DFT results

According to PBE, a CrAu4(110) slab (space group I4/m) (4.6 Å thick film) has a net moment of 0.83 μB per atom.